DFT results

## V (vanadium) [Im$\bar{3}$m], migration of the B interstitial
r2SCAN+rVV10 on rescaled r2SCAN geometries results
remark: the same calculation in r2SCAN missed its lab check on diffusivities; run without spin, though r2SCAN would give the crystal moments
migration barrier for diffusion in three dimensions (without zero-point energy): 0.55 eV
migration barrier for diffusion in three dimensions (with zero-point energy from r2SCAN): 0.52 eV

## Al$_3$Ni$_2$ [P$\bar{3}$m1], migration of the I interstitial, host Al pushed off its site and replaced by I in the relaxed initial state
PBEsol on rescaled r2SCAN geometries results
remark: not checked against measurements; the lowest interstitial has a host atom off its site, which may take a high barrier to reach; in the undisturbed crystal it would dissolve less, bind to vacancies much more strongly and perhaps move faster; reaching this path from the most stable site may cost more
migration barrier for diffusion in three dimensions (without zero-point energy): 1.24 eV
migration barrier for diffusion in three dimensions (with zero-point energy from r2SCAN): 1.23 eV